Computed values

crystal & space group & case & method & remark & initial-state chemical shift of the arsenic 3d binding energy, referenced to the perfect lattice, for the atom with the higher value of 2 distinct kinds lying 5.0 Å from the centre of the defect [eV] & initial-state As 3d BE shift vs. pristine bulk (one atom, 5.3 Å from defect center) [eV] & initial-state As 3d BE shift vs. pristine bulk (one atom, 5.7 Å from defect center) [eV] \\
\hline
zinc-blende GaAs & F-43m & Ga on As's site next to O on As's site, charge +1 & r2SCAN & such values missed their lab check; the ground state's spin is unsure; one k-point can split like atoms by about 0.3 eV & 0.26 & 0.36 & 0.21 \\